Computed values

r2SCAN+rVV10 with HSE06 band edges gives the point defect Cu(Al) in Al₂SbAs (space group P-4m2) (an ordered alloy, in the growth that favours it most, with chemical potentials relative to the elements of -0.11 eV for Cu and -0.48 eV for Al) (remark: not checked against measurements) an energy of formation for net charge -2 with the electron chemical potential at the VBM of 3.29 eV. r2SCAN+rVV10 with HSE06 band edges gives interstitial Ti in GaAlSb2 (space group P-4m2) (an ordered alloy, in the growth that favours it most, with chemical potentials relative to the elements of -1.04 eV for Ti) (remark: a lower state may be missing; not checked against measurements) an energy of formation for net charge +2 with the electron chemical potential at the VBM of 1.16 eV, an energy of formation for net charge +1 with the electron chemical potential at the VBM of 1.34 eV and a defect formation enthalpy with the Fermi energy at midgap of 1.88 eV. r2SCAN+rVV10 with HSE06 band edges predicts that the point defect Pdᵢ in Ge₄SeS₃ (space group P-1) (an ordered alloy, in the growth that favours it most, with chemical potentials relative to the elements of -0.94 eV for Pd) (remark: a lower state may be missing; an unsure finite-size correction; not checked against measurements) has an energy of formation for net charge +4 with the electron chemical potential at the VBM of 1.40 eV. HSE06 predicts that the point defect Cu(La) in hexagonal lanthanum(III) oxide (with the pure elements as reservoirs) (remark: not converged with the cell's size; a hybrid suits this metal reservoir poorly; not checked against measurements) has an energy of formation for net charge +4 with the electron chemical potential at the VBM of 5.06 eV. r2SCAN with HSE06 band edges gives the point defect Agᵢ in MgZnO₂ (space group Pmc2₁) (an ordered alloy, in the growth that favours it most, with chemical potentials relative to the elements of 0 eV for Ag) (remark: a lower state may be missing; not checked against measurements) an energy of formation for net charge +1 with the electron chemical potential at the VBM of 1.28 eV, an energy of formation for net charge -1 with the electron chemical potential at the VBM of 9.53 eV and a defect formation enthalpy with the Fermi energy at midgap of 3.21 eV. r2SCAN with HSE06 band edges gives Ir on Zn's site in zinc-blende ZnSe (space group F-43m) (in the growth that favours it most, with chemical potentials relative to the elements of 0 eV for Ir and -1.08 eV for Zn) (remark: not checked against measurements) an energy of formation for net charge +2 with the electron chemical potential at the VBM of 1.34 eV, an energy of formation for net charge +1 with the electron chemical potential at the VBM of 1.67 eV, an energy of formation for net charge 0 with the electron chemical potential at the VBM of 2.47 eV, an energy of formation for net charge -1 with the electron chemical potential at the VBM of 4.56 eV, an energy of formation for net charge -2 with the electron chemical potential at the VBM of 7.17 eV and a defect formation enthalpy with the Fermi energy at midgap of 2.47 eV. r2SCAN+rVV10 with HSE06 band edges + a hydrogenic model with r2SCAN's band mass gives the point defect Kᵢ in B3 aluminium antimonide (in the growth that favours it most, with chemical potentials relative to the elements of -0.99 eV for K) (remark: a lower state may be missing; not checked against measurements) an energy of formation for net charge 0 with the electron chemical potential at the VBM of 3.18 eV. r2SCAN with HSE06 band edges + a polaron self-interaction correction gives the point defect Er(Sc) in ScAl₇N₈ (space group Cm) (an ordered alloy, with chemical potentials relative to the elements of 0 eV for Er and 0 eV for Sc) (remark: the guest's 4f shell is frozen; not checked against measurements) an energy of formation for net charge +1 with the electron chemical potential at the VBM of 0.54 eV. r2SCAN with HSE06 band edges predicts that the point defect Pdᵢ in rhombohedral yttrium oxide fluoride (space group R-3m) (in the growth that favours it most, with chemical potentials relative to the elements of 0 eV for Pd) (remark: a lower state may be missing; not checked against measurements) has an energy of formation for net charge +2 with the electron chemical potential at the VBM of -0.87 eV, an energy of formation for net charge +1 with the electron chemical potential at the VBM of 1.28 eV, an energy of formation for net charge 0 with the electron chemical potential at the VBM of 4.56 eV, an energy of formation for net charge -1 with the electron chemical potential at the VBM of 10.77 eV, an energy of formation for net charge -2 with the electron chemical potential at the VBM of 15.84 eV and a defect formation enthalpy with the Fermi energy at midgap of 4.56 eV. r2SCAN with HSE06 band edges predicts that the point defect B(O) in cubic scandium(III) oxide (space group Ia-3) (in the growth that favours it most, with chemical potentials relative to the elements of -1.35 eV for B and -6.43 eV for O) (remark: not checked against measurements) has an energy of formation for net charge +1 with the electron chemical potential at the VBM of 0.37 eV. HSE06 gives the point defect Li(Zr) in polar orthorhombic zirconium oxide (with the pure elements as reservoirs) (remark: a hybrid suits this metal reservoir poorly; not checked against measurements) an energy of formation for net charge +2 with the electron chemical potential at the VBM of 8.21 eV. r2SCAN with HSE06 band edges predicts that the point defect Sc(Al) in InAl₃As₄ (space group P-43m) (an ordered alloy, in the growth that favours it most, with chemical potentials relative to the elements of -3.19 eV for Sc and -1.25 eV for Al) (remark: the defect may not keep this charge in a larger cell; not checked against measurements) has an energy of formation for net charge -2 with the electron chemical potential at the VBM of 6.51 eV. r2SCAN with HSE06 band edges gives the point defect Coᵢ in ordered inverse spinel dizinc stannate (space group P4₁22) (in the growth that favours it most, with chemical potentials relative to the elements of 0 eV for Co) (remark: a lower state may be missing; not checked against measurements) an energy of formation for net charge +1 with the electron chemical potential at the VBM of -0.04 eV. r2SCAN with HSE06 band edges predicts that the point defect Wᵢ in Ga₇AlAs₈ (space group F-43m) (an ordered alloy, in the growth that favours it most, with chemical potentials relative to the elements of 0 eV for W) (remark: a lower state may be missing; an unsure finite-size correction; not checked against measurements) has an energy of formation for net charge +4 with the electron chemical potential at the VBM of 4.69 eV. r2SCAN with HSE06 band edges gives the point defect Ge(Al) in luzonite-type Ga₃AlAs₄ (an ordered alloy, in the growth that favours it most, with chemical potentials relative to the elements of -0.05 eV for Ge and -1.18 eV for Al) (remark: not checked against measurements) an energy of formation for net charge +1 with the electron chemical potential at the VBM of -0.50 eV, an energy of formation for net charge 0 with the electron chemical potential at the VBM of 1.12 eV, an energy of formation for net charge -1 with the electron chemical potential at the VBM of 2.98 eV and a defect formation enthalpy with the Fermi energy at midgap of 0.34 eV. r2SCAN+rVV10 with HSE06 band edges predicts that the point defect Ga(Bi) in paraguanajuatite (bismuth triselenide) (in the growth that favours it most, with chemical potentials relative to the elements of -1.24 eV for Ga and -0.6 eV for Bi) (remark: not checked against measurements) has an energy of formation for net charge 0 with the electron chemical potential at the VBM of 0.67 eV, an energy of formation for net charge -2 with the electron chemical potential at the VBM of 2.93 eV and a defect formation enthalpy with the Fermi energy at midgap of 0.67 eV. HSE06 predicts that the point defect Rh(Si) in zircon-type ZrSiO₄ (with the pure elements as reservoirs) (remark: a hybrid suits this metal reservoir poorly; not checked against measurements) has an energy of formation for net charge -2 with the electron chemical potential at the VBM of 16.62 eV, an energy of formation for net charge -3 with the electron chemical potential at the VBM of 22.11 eV and an energy of formation for net charge -4 with the electron chemical potential at the VBM of 27.76 eV. r2SCAN with HSE06 band edges gives Nb on Al's site in Ga3AlP4 (space group P-43m) (an ordered alloy, in the growth that favours it most, with chemical potentials relative to the elements of -1.22 eV for Nb and -0.5 eV for Al) (remark: the defect may not keep this charge in a larger cell; not checked against measurements) an energy of formation for net charge -2 with the electron chemical potential at the VBM of 7.51 eV. r2SCAN with HSE06 band edges gives the point defect Sn(Se) in MgZn₇Se₈ (space group F-43m) (an ordered alloy, on the 16e site with 4 Zn neighbours at a mean 2.47 Å, in the growth that favours it most, with chemical potentials relative to the elements of 0 eV for Sn and -1.7 eV for Se) (remark: an unsure finite-size correction; not checked against measurements) an energy of formation for net charge +4 with the electron chemical potential at the VBM of 0.05 eV and an energy of formation for net charge +3 with the electron chemical potential at the VBM of 0.51 eV. r2SCAN with HSE06 band edges predicts that the point defect Be(Zr) in orthorhombic lead zirconium oxide (in the growth that favours it most, with chemical potentials relative to the elements of -4.85 eV for Be and -9.04 eV for Zr) (remark: not checked against measurements) has an energy of formation for net charge 0 with the electron chemical potential at the VBM of 3.31 eV, an energy of formation for net charge -2 with the electron chemical potential at the VBM of 4.67 eV and a defect formation enthalpy with the Fermi energy at midgap of 0.82 eV. HSE06 gives the point defect Sr(Mo) in 2H-molybdenum(IV) selenide (space group P6₃/mmc) (with the pure elements as reservoirs) (remark: a hybrid suits this metal reservoir poorly; not checked against measurements) an energy of formation for net charge 0 with the electron chemical potential at the VBM of 3.56 eV and an energy of formation for net charge -2 with the electron chemical potential at the VBM of 4.63 eV. r2SCAN+rVV10 with HSE06 band edges predicts that the point defect Co(Mg) in MgZnSe₂ (space group P-4m2) (an ordered alloy, in the growth that favours it most, with chemical potentials relative to the elements of 0 eV for Co and -2.31 eV for Mg) (remark: the defect may not keep this charge in a larger cell; not checked against measurements) has an energy of formation for net charge +2 with the electron chemical potential at the VBM of 0.17 eV. r2SCAN+rVV10 with HSE06 band edges gives the point defect Ti(Cd) in Mg₃CdTe₄ (space group P-43m) (an ordered alloy, in the growth that favours it most, with chemical potentials relative to the elements of -0.69 eV for Ti and 0 eV for Cd) (remark: not checked against measurements) an energy of formation for net charge +2 with the electron chemical potential at the VBM of -0.73 eV, an energy of formation for net charge +1 with the electron chemical potential at the VBM of -0.25 eV, an energy of formation for net charge 0 with the electron chemical potential at the VBM of 1.03 eV, an energy of formation for net charge -1 with the electron chemical potential at the VBM of 4.32 eV and a defect formation enthalpy with the Fermi energy at midgap of 1.03 eV. r2SCAN+rVV10 with HSE06 band edges gives the point defect Mg(Sb) in BiSbTe₃ (space group P2/m) (an ordered alloy, in the growth that favours it most, with chemical potentials relative to the elements of -1.96 eV for Mg and -0.19 eV for Sb) (remark: an unsure finite-size correction; not checked against measurements) an energy of formation for net charge +1 with the electron chemical potential at the VBM of 1.17 eV, an energy of formation for net charge -1 with the electron chemical potential at the VBM of 0.41 eV and a defect formation enthalpy with the Fermi energy at midgap of 0.11 eV.